Calculations on SnInPt₄ [Amm2] with a learned potential, on a structure that the potential relaxed and DFT didn't yield a volume by a learned potential, on a structure that it relaxed and DFT didn't of 16.37 Å³ per atom, a formation energy by a learned potential, on a structure that it relaxed and DFT didn't of -0.404 eV per atom and an energy above rivals by a learned potential, on a structure that it relaxed and DFT didn't of 76 meV per atom.